Task: estimate the DFT-PBEsol result for LiMgSb (space group P4/nmm, #129).
Answer: compression modulus 43 GPa

Q: What does PET-OMat-S (machine-learned potential) give for Al<sub>3</sub>Co (space group Pm-3m, #221)?
A: The compression modulus is 132 GPa.

Task: estimate the GFN1-xTB (tight binding) result for Ge7Sn5 (space group R3).
Answer: compression modulus 67 GPa

Measurements on TaC (Fm-3m) find a bulk modulus of 283 GPa (rock salt, single crystal, from measured single-crystal elastic constants).
Q: What does DFT-PBE give for rock-salt TaC (space group Fm-3m)?
A: The compression modulus is 326 GPa.